At the DD-PBE0 level, hydrogen interstitial defect in a-In-Hf-O, In/Hf = 5/1 (remark: a learned potential made the glass; not checked against measurements; some of its traps are shallow in r2SCAN, and may ionise in a larger cell) shows a standard deviation over samples of the +1/-1 transition level, between each charge's most stable site of 0.22 eV.